Computed values

compound, space group, system, functional, remark, result, experimental value
V2Ag, #69, -, HSE12s, -, min. optical phonon freq. at Γ (imag. as negative) 63.23 1/cm, -
TiIrPtNi, #47, -, MACE-MPA-0 (machine-learned potential), -, compression modulus 254 GPa, -
CrB-type YGe, Cmcm, -3.6% uniaxial strain along [100], PET-OMat-S (machine-learned potential), -, volume per atom 22.7 A^3/atom, -
CdSiP2, I-42d, -1.5% biaxial strain in the (001) plane, GGA-PBEsol, -, theoretical min. direct gap 1.409 eV, "unstrained CdSiP2 (I-42d): smallest direct gap 2.71 eV (300 K, reflectance spectra)"
CaZrV2O8, #119, -, GGA-PBEsol, doubtful, κ_L perpendicular to c at 300 K 5.249 W/(m·K), -
Cu2HgZrSe2Te2, Fmm2, -, DFT-LDA, -, volume per atom 26.0 A^3/atom, -
CaLaNiCu, Amm2, -, HSE06 hybrid DFT, without LO-TO splitting, ω_max(Γ) 179 1/cm, -
Rb2BeO2, #139, -, MACE-MPA-0 (machine-learned potential), -, polycrystalline shear modulus in the Voigt-Reuss-Hill approximation 8.17 GPa; Hill-averaged Young's modulus 21.93 GPa; second-order elastic constant C11 36.42 GPa; second-order elastic constant C12 13.35 GPa; second-order elastic constant C13 15.53 GPa; second-order elastic constant C33 49.84 GPa, -